Computed values

Crystal & Symmetry & System & Method & Remark & Result \\
\hline
wet-etch step in which HF in water breaks the Si-Ge bond of the SiGe cluster model Si(OH)$_2$F-GeH$_3$ & - & 3 further explicit waters, etchant at 1 mol/L, associative path & PBE0-D3(BJ)/SMD//B3LYP-D4 & this method missed its lab check & G(reactant complex) − G(separated reactants) at 25 °C 13.9 kJ mol⁻¹; free energy of activation from the separated reactants to the first transition state at 25 °C (Si–F bond formation with 2 hydrogen transfers) 37.5 kJ mol⁻¹; ΔG for forming the first intermediate, an adduct, from the separate reactants at 25 °C 26.8 kJ mol⁻¹; ΔG$_{TS2}$ relative to the free reactants (Si-Ge breaking, T = 25 °C) 63.7 kJ mol⁻¹; ΔG(separated reactants → Int2) at 25 °C, with the bond cleaved and a new substituent on the central atom 43.2 kJ mol⁻¹; G$_{rel}$ of the product complex (25 °C, reference: infinitely separated reactants) -84.1 kJ mol⁻¹ \\
wurtzite GaN & P63mc & Sc on Ga's site next to Zn on Ga's site, charge 0, spin 1/2, about Cs symmetry, nucleus: Sc with 4 N at 2.06 Å, part of the defect, 5.05 Å from the atom with the most spin & r2SCAN on HSE06 geometries & transition-metal guests' couplings missed their lab check & ⁴⁵Sc isotropic hfc constant 10.3 MHz; axial anisotropic part b of the scandium-45 hyperfine tensor (A∥ = a + 2b) 2.52 MHz \\
gaseous ZnEt2(thf) & - & name: diethyl(tetrahydrofuran)zinc & G0W0@ωB97X-D3(BJ)//ωB97X-D3(BJ) & not checked against measurements & negative of the energy of occupied level 26 relative to vacuum, counted from the highest, degenerate levels grouped 25.3 eV; negative of the energy of occupied level 27 relative to vacuum, counted from the highest, degenerate levels grouped 32.4 eV \\
formation of CH$_3$CH(CH$_3$)O* and H* from CH$_3$CH(CH$_3$)OH* on the Mo(110) slab with Cp preadsorbed at a surface density of 2.3 nm⁻² & - & 1.75 nm² cell & RPBE//rev-vdW-DF2 & the clean surface's cell may differ in width & coverage-induced shift of the transition-state energy from its clean-surface value, both relative to the gas phase 0.56 eV \\
SiH$_3$SiH$_2$ adsorbed on Si-terminated tetragonal MoSi$_2$(112) precovered with 1.8 C$_6$H$_6$ per nm² & - & 1.65 nm² cell & rev-vdW-DF2 & - & net QTAIM charge on the adsorbate -0.08 e; adsorbate-induced work function change 0.14 eV; highest unscaled harmonic adsorbate frequency ω$_{max}$ 2132 1/cm \\
wurtzite AlN & P6$_3$mc, #186 & P$_{Al}$, charge +2, C3v symmetry, atom: the defect's P, with 4 N as neighbours & RPBE at r2SCAN's lattice & - & largest wavenumber from the one-atom partial Hessian (rest of the lattice frozen) 583 1/cm \\
amorphous multicomponent oxide with In, Ga and Zn cations in a mole ratio of 1:1:2 & - & O atom (bonded to 1 In, 1 Ga and 2 Zn; 2.43 Å from the defect) at interstitial H (charge -1; as H on metal; nearest metals Ga at 1.7 Å, In at 1.9 Å, Zn at 2.8 Å, Zn at 2.9 Å and Zn at 3.2 Å) & DFT-r2SCAN & such values missed their lab check; a learned potential made the glass; usually not the lowest form at this charge & NQCC C_Q for ¹⁷O 2.59 MHz; EFG tensor asymmetry 0.75 \\
reaction RuCl2(CO)3* → RuCl(CO)3* + Cl* on Ru/Si-terminated CsCl-type RuSi(110) precovered with 5.1 Cl per nm² & - & A = 0.97 nm² & RPBE//rev-vdW-DF2 & the surface itself rearranges; an adsorbed state may be short-lived; the layer rearranges into a higher form than its reference, and a lower one may exist; the reactant is unbound in this method, so this means little & intrinsic activation energy of the surface step, from the adsorbed reactant 0.07 eV \\
gas-phase ion-pair production with cation rearrangement (e⁻ + TaF$_4$(NiPr$_2$) → TaF$_3$(NiPr$_2$)⁺ + F⁻ + e⁻) & - & - & PBE0-D3(BJ)//ωB97X-D3(BJ) & not checked against measurements & thermochemical threshold at 0 K 8.70 eV \\
amorphous ternary oxide containing indium and zinc in a mole ratio of 1 to 2 & - & O atom (bonded to 2 In and 2 Zn; to 2 In and 1 Zn without the defect; 3.84 Å from the defect) at interstitial H (charge -1; as a hydroxyl; nearest metals Zn at 2.3 Å, Zn at 2.4 Å, In at 2.8 Å, Zn at 3.0 Å and In at 3.0 Å) & DFT-r2SCAN & such values missed their lab check; a learned potential made the glass; it may ionize in a larger cell; metals trap two of the electrons, and in HSE06 such forms are almost never as stable as charge +1 & NQCC C_Q for ¹⁷O 2.30 MHz; EFG tensor asymmetry 0.64 \\
Pca2₁ Hf$_{0.5}$Zr$_{0.5}$O$_2$ & - & (101) film at -3% biaxial strain, one quasi-random Hf16Zr16O64 cell, uniform polarization reversal with the polar and spacer layers swapping roles & DFT-r2SCAN & the same calculation in r2SCAN+rVV10 missed its lab check; probably an upper bound; real films switch at far lower fields & E$_c$ (intrinsic, max. path slope, forward) 18.1 MV/cm; backward intrinsic coercive field (maximum-slope estimate from the switching path) 9.9 MV/cm \\
amorphous multicomponent oxide with In, Ga and Zn cations in a mole ratio of 4:1:1 & - & O atom (bonded to 2 In and 1 Ga; 3.36 Å from the defect) at an O vacancy holding one H (charge -1; as H on metal; the missing O was bonded to 4 In; nearest metals In at 1.8 Å, In at 2.1 Å, In at 2.5 Å, In at 2.5 Å and Ga at 3.4 Å) & HSE06 on r2SCAN geometries & such values missed their lab check; a learned potential made the glass; it may ionize in a larger cell; metals trap two of the electrons, and in HSE06 such forms are almost never as stable as charge +1 & NQCC C_Q for ¹⁷O 4.82 MHz \\
the reaction TiCpCl3* + Si* → TiCpCl2* + SiCl* on Si-terminated TiSi(210) (axes b < c < a) & - & - & harmonic transition-state theory on r2SCAN+rVV10//rev-vdW-DF2 & the same calculation in rev-vdW-DF2 missed its lab check on barriers; the saddle is only one stage's, and another may be higher; DFT didn't follow the whole path & log10 of the forward rate coefficient in s⁻¹ per surface site at 200 °C, for unit coverages of the reactants 5.4; log10 of the forward rate coefficient in s⁻¹ per surface site at 300 °C, for unit coverages of the reactants 6.6; log10 of the forward rate coefficient in s⁻¹ per surface site at 400 °C, for unit coverages of the reactants 7.5; log10 k$_b$ (s⁻¹ per site, unit coverages) at 300 °C 5.3 \\
SiO$_2$(101) surface (α-cristobalite) bearing 4.9 OH/nm² as single silanols & - & reaction O-TaCl4* + AlEt3 → O-TaEtCl3* + AlEt2Cl (ligand swap with a co-reactant; following O-H* + TaCl5 → O-TaCl4* + HCl; the grafted Ta is bonded to one O and one OH of the surface), 1.63 nm² cell & HSE06-D3(BJ)//r2SCAN+rVV10 with a ωB97M-V cluster correction & not checked against measurements; a lower path may exist & apparent barrier referenced to separated reactants -0.99 eV; reverse barrier from the adsorbed products 0.89 eV; overall barrier height, largest energy difference between any state and a later, higher one, counting desorption 1.48 eV \\
short-circuited Cr(110)/Pca2_1-Hf$_{0.5}$Zr$_{0.5}$O$_2$(001)/Cr(110) heterostructure & - & 8 cation planes thick, ordered alloy, bcc Cr strained to fit the film, abrupt single-domain model, polarization counted from cubic fluorite, at the interface that the polarization points toward & r2SCAN+rVV10 & not checked against measurements; the electrode is strained by up to 5.4% & d(outermost film cations–first electrode plane) 2.44 Å; buckling of the first electrode layer 0.59 Å; net Bader charge on the half of the electrode adjacent to the interface 0.35 e/nm²; average Bader charge of the film's outermost O atoms -1.31 e; max. height of film O above the film's terminating cation layer 0.94 Å \\
amorphous multicomponent oxide with In, Ga and Zn cations in a mole ratio of 2:3:1 & - & O atom (bonded to 3 Ga; 3.13 Å from the defect) at an O vacancy (charge 0; the missing O was bonded to 1 In, 2 Ga and 1 Zn; nearest metals In at 1.6 Å, Ga at 1.7 Å, Ga at 2.3 Å, Zn at 2.8 Å and Ga at 3.4 Å) & DFT-r2SCAN & such values missed their lab check; a learned potential made the glass & NQCC C_Q for ¹⁷O 6.28 MHz; EFG tensor asymmetry 0.25 \\